Simulation summary

Formula, System, Functional, Remark, Result
(100)-oriented orthorhombic Hf₀.₅Zr₀.₅O₂ on amorphous SiO₂, Zr atom (bonded to 6 O at 2.08 to 2.45 Å and 1 F at 2.16 Å; bonded to the added F; 1.8 Å into the orthorhombic Hf0.5Zr0.5O2 from the interface) at an O vacancy with added F (charge -1; 0.7 Å into the orthorhombic Hf0.5Zr0.5O2 from the interface) in a stack, HSE06 ΔSCF, atoms' shifts narrowly missed their lab check; one small model of the interface; the alloy is an ordered stand-in, Zr 3d chemical shift relative to the same atom in the absence of the defect -2.19 eV
Hf₀.₅Zr₀.₅O₂/SiO₂ bilayer on (001) silicon, Zr atom (bonded to 5 O at 2.00 to 2.37 Å and 1 H at 2.28 Å; bonded to the added H; 4.8 Å into the amorphous Hf0.5Zr0.5O2 from the SiO2/Hf0.5Zr0.5O2 interface nearest the channel's upper face) at interstitial H (charge -1; 4.4 Å into the amorphous Hf0.5Zr0.5O2 from the SiO2/Hf0.5Zr0.5O2 interface nearest the channel's lower face) in a stack, r²SCAN ΔSCF on HSE06 geometries, atoms' shifts narrowly missed their lab check; one small model of the interface; includes a wider rearrangement of the stack; a final state kept from drawing electrons into an empty level, "Zr 3d core-electron binding energy shift (ΔCEBE), zeroed at the interior average of the amorphous Hf₀.₅Zr₀.₅O₂ film without the defect -0.17 eV"